SrCuInSe₃ (P2₁/m) | PBEsol | lowest ω_opt(Γ) (< 0 if imaginary): 41.01 cm-1
MnFe2PtNi2 (P4mm) | PET-OMat-S (machine-learned potential) (remark: not the ground state) | lowest ω_opt(Γ) (< 0 if imaginary): 78.29 cm-1
Sc₄AgZn₅ (P4/mmm) | PBEsol | lowest ω_opt(Γ) (< 0 if imaginary): 66.04 cm-1
YIr₃ (C2/m) | PET-OMAD-S (machine-learned potential) | lowest ω_opt(Γ) (< 0 if imaginary): -39.15 cm-1
CaSn₂O₃ (Pnma) | SevenNet-0+D3(BJ) (machine-learned potential) | lowest ω_opt(Γ) (< 0 if imaginary): 15.32 cm-1
Zr₄InC₂S (P6̄m2) | SevenNet-0 (machine-learned potential) | lowest ω_opt(Γ) (< 0 if imaginary): 55.35 cm-1
Ba₃Al₂Ge₂ (Immm) | SevenNet-0 (machine-learned potential) | lowest ω_opt(Γ) (< 0 if imaginary): 42.74 cm-1
TiNb2Mo (F-43m) | PBEsol | lowest ω_opt(Γ) (< 0 if imaginary): 150.7 cm-1